DFT results

TASK on r2SCAN geometries predicts that InAlP2:Si (P-4m2, [Si] = 3.4×10²⁰ cm⁻³, 3.12% of Al sites) (ordered-alloy model without spin-orbit coupling, periodic arrangement of neutral dopant atoms, undoped bulk r2SCAN cell dimensions) (remark: not checked against measurements) has a Γ→Z conduction valley energy at fraction 0.21 relative to the conduction band edge (undoped host) of 0.109 eV, a change on doping in the energy of the conduction valley at 0.21 of the way from Γ to Z relative to the band edge of -0.023 eV, an Ec(R) − E_CBM in the undoped host of 0.103 eV and a variation with doping of Ec,R − E_CBM of 0.040 eV.
LAK on r2SCAN geometries predicts that InAlP2:Be (P-4m2, [Be] = 6.8×10²⁰ cm⁻³, 6.25% of Al sites) (ordered-alloy model without spin-orbit coupling, periodic arrangement of neutral dopant atoms, undoped bulk r2SCAN cell dimensions) (remark: not checked against measurements) has a Γ→Z conduction valley energy at fraction 0.21 relative to the conduction band edge (undoped host) of 0.137 eV, a change on doping in the energy of the conduction valley at 0.21 of the way from Γ to Z relative to the band edge of -0.010 eV, an Ec(R) − E_CBM in the undoped host of 0.323 eV and a variation with doping of Ec,R − E_CBM of -0.036 eV.
HSE06 on r2SCAN geometries predicts that InAlP2:Si (P-4m2, [Si] = 6.8×10²⁰ cm⁻³, 6.25% of Al sites) (ordered-alloy model without spin-orbit coupling, periodic arrangement of neutral dopant atoms, undoped bulk r2SCAN cell dimensions) (remark: not checked against measurements) has a Γ→Z conduction valley energy at fraction 0.21 relative to the conduction band edge (undoped host) of 0.135 eV, a change on doping in the energy of the conduction valley at 0.21 of the way from Γ to Z relative to the band edge of -0.044 eV, an Ec(R) − E_CBM in the undoped host of 0.323 eV and a variation with doping of Ec,R − E_CBM of 0.002 eV.